DFT results

r²SCAN predicts that neutral antisite Nb on the Pt sublattice (NbPt) (site 4 of 4) in Pt9NbZr2 (#123) (periodic cell with 24 atoms) has an average nearest-neighbor outward relaxation at the defect site of -0.001 angstrom and a maximum host-atom displacement Δr_max of 0.049 angstrom.